| crystal | space group | case | theory | WGP ER (λ = 346 nm) [dB] | wire-grid transmittance T at λ = 346 nm [%] |
|---|---|---|---|---|---|
| Li3Mg2CdBi3 | #44 | gap: HSE06, wavelength: 346, period: 100, width: 30, height: 150 | Meep, on r2SCAN+rVV10 with the gap of HSE06 | 51.5 | 55 |